Computed values

crystal, system, theory, distance between the tantalum and germanium atoms [Å], center-to-ligand d_min(Ta–Cl) [Å], longest center-to-ligand Ta–Cl distance [Å], Cl-Ta-Cl bond angle (min.) [deg], largest Cl–Ta–Cl bond angle [deg], smallest chlorine–tantalum–germanium angle [deg]
gaseous Ta(GeH3)Cl4, name: tetrachloro(germyl)tantalum, ωB97X-D3(BJ), 2.643, 2.270, 2.296, 94, 161, 79